First-principles data

B3LYP-D4/C-PCM with no outer waters gives aqueous [WO2F3(OH)]³⁻ (distorted octahedral, doublet) an O–H bond length for the most positively charged H of 0.969 Å, a zero-point energy correction of 58.5 kJ/mol and a CN(W) of 6.
B3LYP-D4/C-PCM with no outer waters predicts that aqueous-phase [TiCl3(H2O)3] (octahedrally coordinated, doublet spin state) has an O–H bond length for the most positively charged H of 0.972 Å, a zero-point energy correction of 199.6 kJ/mol and a CN(Ti) of 6.
B3LYP-D4/C-PCM with no outer waters predicts that [Hf(C3H2O4)(OH)(H2O)5]+ in water (square antiprismatic, singlet, ligand bound by 2 carboxyl O; ligand, in any protonation state: malonate) has an O–H bond length for the most positively charged H of 0.972 Å, a zero-point energy correction of 501.5 kJ/mol and a CN(Hf) of 8.
B3LYP-D4/C-PCM with no outer waters gives [V(H2PO4)(OH)(H2O)4]+ in water (octahedral, triplet, ligand bound by 1 phosphoryl O, protonated at phosphoryl O ×2; ligand, in any protonation state: phosphate) an O–H bond length for the most positively charged H of 0.972 Å, a zero-point energy correction of 400.3 kJ/mol and a CN(V) of 6.